DFT results

DFT-r2SCAN run on CsVMo2O8, (10-10) film, about 15 Å thick, with W for the outermost Mo finished: largest spin moment on one atom = 1.506 μB
r2SCAN+D3(BJ) run on (100)-oriented VNa3Br6 surface [No. 5], d_slab = 10.1 Å finished: largest spin moment on one atom = 2.017 μB
DFT-r2SCAN run on (010)-oriented monoclinic wolframite-type cupric tungstate surface, d_slab = 16.6 Å (remark: not the ground state; doubtful: two programs disagree under PBEsol) finished: largest spin moment on one atom = 0.710 μB
DFT-r2SCAN run on (11-20)-oriented OsRuSrO6 surface [No. 149], d_slab = 5.3 Å finished: largest spin moment on one atom = 0.504 μB
PBEsol+SOC run on (100)-oriented uranium oxide selenide surface [No. 129], d_slab = 3.8 Å finished: largest spin moment on one atom = 1.652 μB, largest orbital moment on one atom, in size = 2.523 μB
DFT-r2SCAN run on CsMnBiCl6 [P312], (11-20) surface, 10.2 Å film finished: largest spin moment on one atom = 4.533 μB
DFT-PBEsol run on RhNiKCl6 [No. 149], neutral Ni-on-Cl antisite defect (Ni_Cl), supercell size: 27 atoms finished: largest spin moment on one atom = 1.405 μB
DFT-r2SCAN run on (0001)-oriented americium trichloride surface [No. 176], d_slab = 6.2 Å finished: largest spin moment on one atom = 6.148 μB
DFT (LDA) run on chalcopyrite cadmium silicon diarsenide, Sn at the Cd position (Sn_Cd), sublattice concentration 1/8 finished: largest spin moment on one atom = 0.000 μB
r2SCAN+rVV10 run on VCa5O6 [No. 12] (remark: not the ground state) finished: largest spin moment on one atom = 2.411 μB
DFT-r2SCAN run on La2Cl5At [No. 6], neutral La vacancy defect (Vac_La) (next to 1 At and 8 Cl), supercell size: 32 atoms finished: largest spin moment on one atom = 0.893 μB
DFT-HSE06 run on K2MnI5 [I4mm] finished: largest spin moment on one atom = 4.332 μB